Formula; Space group; Case; Theory; Remark; Result
3C-SiC; F-43m; O on C's site next to a vacancy of Si, 3C polytype, charge -1, spin 1/2, about Cs symmetry, nucleus: Si with 4 C at 1.83 to 1.91 Å, 1.83 Å from the atom with the most spin; HSE06 hybrid DFT; the isotropic part lacks core polarization; "smallest-magnitude principal value of the ²⁹Si hyperfine tensor 29.2 MHz; ²⁹Si principal hyperfine coupling constant (intermediate in magnitude) 29.4 MHz; silicon-29 hyperfine interaction along the principal axis of strongest coupling 31.1 MHz"
defect complex of W_In and H near the interface of amorphous Al2O3 on amorphous In3GaZn2O8; -; 0.3 Å into the amorphous In3GaZn2O8 from interface 1; TASK; "one site in one model; shallow levels aren't counted"; "equilibrium trap charge state with E_F at E_v of a-In3GaZn2O8 4 e; stable defect charge for the Fermi level at the bottom of the conduction band of amorphous In3GaZn2O8 2 e"
amorphous Al2O3 surface with an OH density of 7.2 nm⁻²; -; "reaction O-H* + MoCl5 → O-MoCl4* + HCl at a full inhibitor layer of ethanethiol (bound by EtSH + OH* → C2H5S* + H2O; 4.5 per nm²), 1.11 nm² cell"; r2SCAN+rVV10; "an unconfirmed saddle; one patch of a glass that a learned potential made; the slab has a lower form"; "interatomic distance between the reacting hydrogen and chlorine atoms at the transition state 1.50 angstrom; interatomic distance between the reacting molybdenum and oxygen atoms at the transition state 1.92 angstrom; interatomic distance between the reacting oxygen and hydrogen atoms at the transition state 1.27 angstrom; interatomic distance between the reacting molybdenum and chlorine atoms at the transition state 2.97 angstrom"
free-standing (111) slab of monoclinic (P21/c) Hf0.5Zr0.5O2 with 5 cation layers; -; Hf and Zr in alternate planes, with 3 H2O taken up on each face per 49 Å² cell; PBEsol on r2SCAN+rVV10 geometries; not checked against measurements; formation energy relative to monoclinic P21/c bulk and gas-phase H2O at 0 K -7.5 meV per cation
[PtCl(OH)4(H2O)]− in water; -; octahedral, singlet; ωB97M-V/SMD//B3LYP-D4 with no outer waters; -; "Wiberg bond order of the Pt–Cl bond 0.44; minimum platinum–hydroxide Wiberg bond index 0.46; max Wiberg BO for Pt–hydroxo bonds 0.61; Wiberg bond index for Pt–O(aqua) 0.27"
Zr at the [1-10] Σ11 (332) symmetric tilt grain boundary in bcc Mo; -; most stable site, one solute atom per 0.93 nm²; r2SCAN meta-GGA; -; "closest Zr-Mo separation at the solute atom 2.78 angstrom; Bader charge of solute Zr 1.29 e; site volume of the Zr solute from Voronoi tessellation 19.0 Å3"
amorphous In-Ga-Zn oxide (In:Ga:Zn = 1:1:4); -; Zn atom (bonded to 4 O at 1.98 to 2.05 Å), defect-free, quenched sample 3; LAK on r2SCAN geometries; "such values missed their lab check; a learned potential made the glass"; ⁶⁷Zn NMR quadrupolar coupling parameter C_Q 13.3 MHz
a shorted capacitor of polar (Pca21) ZrO2 (001) between Hf-ended HfN(111) electrodes; -; 8 cation planes thick, rock-salt HfN strained to fit the film, abrupt single-domain model, polarization counted from cubic fluorite; r2SCAN+rVV10; not checked against measurements; "out-of-plane strain ε_zz in the middle of the film (vs. bulk at the same in-plane lattice constants) 0.3 %; avg. out-of-plane polar cation–anion offset (bulk) 0.29 angstrom"